Calculated properties

TiHfB2 (titanium hafnium boride) (space group Amm2) / r2SCAN+rVV10 / heat of formation -0.83 eV per atom
WRu (space group P-1) / PET-OMat-S (machine-learned potential) / heat of formation 0.07 eV per atom
Ti-Ag-Al compound TiAgAl2 (space group Fm-3m) / HSE06 (remark: doubtful: it includes the strain energy of another functional's geometry) / heat of formation -0.03 eV per atom
InNbO4 (space group I-4m2) / SCAN+rVV10 / heat of formation -2.50 eV per atom
Ta-Nb-Pt-Au compound TaNbPt2Au8 (space group C2/m) / rev-vdW-DF2 (remark: doubtful: it includes the strain energy of another functional's geometry) / heat of formation -0.08 eV per atom
SrCa2Sb2 (space group P-3m1) / LDA (remark: doubtful: it includes the strain energy of another functional's geometry) / heat of formation -1.06 eV per atom
Cs3WO3F3 (space group R3) / mBEEF / heat of formation -2.74 eV per atom
LiIrS2 (space group P3m1) / PET-OMat-S (machine-learned potential) / heat of formation -0.70 eV per atom
BeB2C2 (space group Pnnm) / PBEsol / heat of formation 0.02 eV per atom
Mg2HgZn2Se5 (magnesium mercury zinc selenide) (space group R3m) / vdW-DF3-opt2 (remark: doubtful: it includes the strain energy of another functional's geometry) / heat of formation -0.78 eV per atom
Nb-W compound NbW (space group Fd-3m) / PBEsol / heat of formation -0.07 eV per atom
Sc2HfZrTi4Sb4 (space group Amm2) / r²SCAN / heat of formation -0.73 eV per atom
AuAlS2 (gold aluminum sulfide) (space group I-42d) / MACE-MPA-0+D3(BJ) (machine-learned potential) (remark: doubtful: it relaxed to a cell whose proportions differ from the given one's by over 8%) / heat of formation -0.65 eV per atom
Ca-Hf-Ir-Al compound CaHfIr2Al (space group I-4m2) / SOGGA11 / heat of formation -0.87 eV per atom
K2NaYI6 (potassium sodium yttrium iodide) (space group R3) / r²SCAN / heat of formation -1.78 eV per atom
PdInSb (palladium indium antimonide) (space group P4/nmm) / AM05 / heat of formation -0.35 eV per atom